Computed values

We ran r2SCAN+rVV10 on an adsorbed Ru monomer at a type-B step (triangular microfacet) on Re(0001) and found that its distance to the nearest Re atom (at the step's foot) is 2.55 Å, its Bader charge (at the step's foot) is -0.34 e and its magnitude of its Hirshfeld spin moment (at the step's foot) is 0.00 μB.